Computed values

formula; symmetry; system; functional; lattice constant a [Å]; lattice constant c [Å]; mean distance from the doped site to its 6 nearest neighbours [Å]; change in volume per atom [%]
ilmenite-type ZnSnO3; R-3; Cd substituting for Sn, 12.5% Cd; HSE06 hybrid DFT; 5.304; 14.14; 2.177; 0.552